First-principles data

Calculations on K2NaTlCa4Re4O20 in Pmma with r2SCAN yield a calculated energy band gap of 1.52 eV.